DFT results

We ran r2SCAN on trigonal FeCo₈ in P3̄1m, #162 and found that its formation energy from the elements is 0.0 eV per atom. We ran r2SCAN on tetragonal Ag₄SiO₄ in P4₂/n, #86 and found that its formation energy from the elements is -1.1 eV per atom. When cubic Sr₄Ti₃GeO₁₂ in Im3̄m, #229 is calculated with r2SCAN, the formation energy from the elements is -3.2 eV per atom. We ran r2SCAN on La3AlTe6 in P21212 and found that its formation energy from the elements is -1.5 eV per atom. We ran r2SCAN+U on triclinic MnAl₃Cr₄O₁₂ in P1̄, #2 and found that its formation energy from the elements is -2.7 eV per atom. When cubic CdSeS in P2₁3, #198 is calculated with r2SCAN, the formation energy from the elements is -0.5 eV per atom. When trigonal Mg₂Zr₂C in P3̄m1, #164 is calculated with r2SCAN, the formation energy from the elements is -0.5 eV per atom. We ran PBEsol on orthorhombic Hf₃GeSi₅ in Cmcm, #63 and found that its formation energy from the elements is -0.6 eV per atom. When trigonal Ti₃O in P312, #149 is calculated with r2SCAN, the formation energy from the elements is -1.5 eV per atom. We ran r2SCAN on hexagonal RbHf₃N₄ in P6̄m2, #187 and found that its formation energy from the elements is -1.6 eV per atom. We ran r2SCAN on monoclinic MgSi₁₀B₂O₂₄ in Cm, #8 and found that its formation energy from the elements is -2.9 eV per atom. We ran r2SCAN on orthorhombic Ni₂SiO₄ in Pnma, #62 and found that its formation energy from the elements is -2.0 eV per atom. In experiments on Ni2SiO4 (Pnma), the formation enthalpy is -2.0677 eV/atom (olivine, 298 K).